Crystal	Space group	System	Method	Remark	Result	lab value
CaYZn4	Immm, #71	-	MACE-MPA-0 (machine-learned potential)	without LO-TO splitting	highest phonon wavenumber at q = 0 (without LO–TO splitting) 166 cm-1	-
InGaSe2	P3m1, #156	under 1 GPa	DD-PBE0	-	calculated lowest direct bandgap 1.228 eV	-
Zn2BiSbO6	R-3, #148	-	DFT-LDA	-	effective mass of electrons 0.32 m0	-
HfPt2Zn	P4/mmm, #123	-	DFT (PBEsol)	-	elastic tensor component C33 298.4 GPa; elastic tensor component C44 59.08 GPa; direction-averaged Drude plasma frequency 4.976 eV; in-plane Drude plasma frequency 2.703 eV; ħω_p,c 7.724 eV; bulk resistivity × MFP, directional mean 11.89 10⁻¹⁶ Ω m²	-
Rb2AuBr	R-3m, #166	-	revM11	-	calculated lowest direct bandgap 7.490 eV	-
BaCu2SiS3Se	P1	-	SCAN0	-	calculated energy gap 3.43 eV	-
Sn2PtS4Se2	C2/m	-	rVV10	without LO-TO splitting	highest phonon wavenumber at q = 0 (without LO–TO splitting) 297 cm-1	-
InGa4AlSb6	P3m1, #156	-	HSEsol	-	calculated lowest direct bandgap 0.393 eV	-
Rb2KBr3	P-3m1, #164	-	PET-MAD-S 1.6 (machine-learned potential)	-	formation energy -2.10 eV atom⁻¹	-
ZrSnSSe3	P3m1	at 1 GPa	rVV10	without LO-TO splitting	highest phonon wavenumber at q = 0 (without LO–TO splitting) 289 cm-1	-
ZrSnPtS6	P3m1, #156	+1.5% [1-100]/[0001] shear strain	HSE06+D3(BJ)	without LO-TO splitting	highest phonon wavenumber at q = 0 (without LO–TO splitting) 384 cm-1	-
B2NP	R3m	-	SevenNet-l3i5 (machine-learned potential)	-	frequency of the lowest Γ-point optical mode (negative values denote imaginary frequencies) 178.8 cm-1	-
Zn3Al2O6	R3m, #160	-	DFT (PBEsol)	-	m_h* (harmonic average over directions) 1.262 m0; G_VRH 55.28 GPa; E_VRH 150.2 GPa; elastic tensor component C11 248.9 GPa; elastic tensor component C12 154.6 GPa	-
β-mercury(II) sulfide	F-43m, #216	-	DFT (r2SCAN)	-	a 5.939 Å; density 7.378 g/cm³; average nearest-neighbor distance 2.571 Å; average distance from Hg to its 4 nearest neighbors 2.571 Å	a = 5.84 Å (β, zincblende, 298 K), density 7.7 g/cm³ (black, cubic, 298 K)
AgCuCo2O4	P-6m2, #187	-	optB86b-vdW	-	m_h* (harmonic average over directions) 4.002 m0	-
Y2B	R-3m	-	PET-OMat-S (machine-learned potential)	without LO-TO splitting	highest phonon wavenumber at q = 0 (without LO–TO splitting) 386 cm-1	-
PdPbF6	R-3m	-	DFT (r2SCAN)	-	volume 13.4 Å^3/atom	-
SnPtS3Te	Pm, #6	-	r2SCAN+rVV10	-	calculated energy gap 0.77 eV	-
GaAlS2Se	Cm, #8	-	hybrid DFT (HSE06)	without LO-TO splitting	highest phonon wavenumber at q = 0 (without LO–TO splitting) 500 cm-1	-
LaNi2As2	I4/mmm, #139	-	HSEsol	-	D(E) averaged from about 0.2 eV below to about 0.2 eV above E_F 0.289 states/eV per atom	-
MnPdCuGe2	I-4m2, #119	-	WC	-	D(E) averaged from about 0.2 eV below to about 0.2 eV above E_F 0.367 states/eV per atom; degree of spin polarisation around E_F -1.63 %; highest spin moment of any atom 3.905 μ_B	-
HfIr2Ga	I4/mmm	-	MACE-MPA-0 (machine-learned potential)	-	frequency of the lowest Γ-point optical mode (negative values denote imaginary frequencies) 86.52 cm-1	-
SrCd2C3N6	C2/m, #12	-	hybrid DFT (HSE06)	-	calculated energy gap 3.76 eV	-
Hf3NbBi2P2	P3m1, #156	fixed Hf3ZrBi2P2 cell	DFT (r2SCAN)	without LO-TO splitting	highest phonon wavenumber at q = 0 (without LO–TO splitting) 376 cm-1	-
AgCuZnSiTe4	I-4, #82	-	DFT (r2SCAN)	-	effective mass of electrons 0.08 m0	-
CsC2O2	C2/m, #12	ε = +2.4% along [010], all other strain components zero	DFT (r2SCAN)	-	total (electronic + ionic) dielectric constant 6.2	-
NaMoTl2F6	Fm-3m, #225	-	HISS	without LO-TO splitting	highest phonon wavenumber at q = 0 (without LO–TO splitting) 539 cm-1	-
GaY2BP4	Pm, #6	fixed GaIn2BP4 cell	hybrid DFT (HSE06)	-	calculated lowest direct bandgap 0.716 eV	-
TaRuP	F-43m, #216	-	PET-MAD-S 1.6+D3(BJ) (machine-learned potential)	-	frequency of the lowest Γ-point optical mode (negative values denote imaginary frequencies) 234.5 cm-1	-
In2Ga3AsSb4	R3m, #160	-	hybrid DFT (HSE06)	-	calculated energy gap 0.21 eV	-
MnFeAl2	Fm-3m, #225	-	DFT (PBEsol)	-	highest spin moment of any atom 2.135 μ_B	-
NiGaP	F-43m, #216	fixed NiAlP cell	DFT (r2SCAN)	-	frequency of the lowest Γ-point optical mode (negative values denote imaginary frequencies) 238.0 cm-1	-